{"compound": "orthorhombic HCdOF (100) surface", "space_group": "Pmn2₁", "system": "12.1 Å film", "method": "PBEsol", "surface energy σ [J/m²]": 0.66}